[HSE06] CuAuMnGeSe4 (space group I-4): atomic volume = 24.0 Å³/atom
[PBEsol] CaNbO3 (space group R3c) (remark: without LO-TO splitting): highest-frequency Γ mode without LO–TO splitting = 715 cm⁻¹
[optB88-vdW] PtAuAgIn (space group P4_2/mmc): density of states within about 0.2 eV of the Fermi energy = 0.376 states/eV per atom
[r2SCAN] YSc2Rh3 (space group P4/mmm): E_f = -1.00 eV per atom